Calculated properties

compound & system & theory & result \\
\hline
the second intermediate in the aqueous cleavage of the Ti-O bond of Ti(OSiH3)2(OH)-OSiH3 (a cluster model of a silicate of Ti) by H2O2 (keeping its O-O bond) & 3 further explicit waters, etchant at 1 mol/L, a path on which the metal first binds the new group; at this point: with the bond whole and a new group other than water on the metal & ωB97M-V/SMD//B3LYP-D4 & Ti-O Wiberg bond order (bond to the leaving group) 0.74; intrinsic atomic orbital charge on the central Ti 1.46 e; intrinsic atomic orbital charge on the leaving O -0.92 e \\
the second intermediate in the aqueous cleavage of the Ti-O bond of Ti(OH)3-OTi(OH)3 (a cluster model of TiO2) by H2O2 (keeping its O-O bond) & 3 further explicit waters, etchant at 1 mol/L, a path on which the metal first binds the new group; at this point: with the bond whole and a new group other than water on the metal & ωB97M-V/SMD//B3LYP-D4 & Ti-O Wiberg bond order (bond to the leaving group) 1.16 \\
TS2 (aqueous Ti–O cleavage by H2PO4⁻, Ti(OH)3-OTi(OH)3 cluster model of TiO2) & 3 further explicit waters, etchant at 1 mol/L, a path on which the metal first binds the new group; at this point: Ti-O breaks & ωB97M-V/SMD//B3LYP-D4 & Ti-O Wiberg bond order (bond to the leaving group) 0.08; intrinsic atomic orbital charge on the central Ti 1.50 e; intrinsic atomic orbital charge on the leaving O -0.70 e \\
TS1 structure on the aqueous-phase pathway for Ti–O scission of Ti(OH)3-OTi(OH)3 (a molecular model of TiO2) by the HF2⁻ anion & 1 further explicit water, etchant at 1 mol/L, a path on which the metal first binds the new group; at this point: Ti-F forms & ωB97M-V/SMD//B3LYP-D4 & Ti-O Wiberg bond order (bond to the leaving group) 0.98; intrinsic atomic orbital charge on the central Ti 1.50 e; intrinsic atomic orbital charge on the leaving O -0.77 e; Ti-F Wiberg bond order (forming bond) 0.09 \\
second transition state of F⁻ attack on the TiO2 model cluster Ti(OH)F2-OTi(OH)3 in aqueous solution (Ti–O cleavage pathway) & 3 further explicit waters, etchant at 1 mol/L, a path on which the metal first binds the new group; at this point: H transfer & ωB97M-V/SMD//B3LYP-D4 & Ti-O Wiberg bond order (bond to the leaving group) 0.39; intrinsic atomic orbital charge on the central Ti 1.50 e; intrinsic atomic orbital charge on the leaving O -0.79 e \\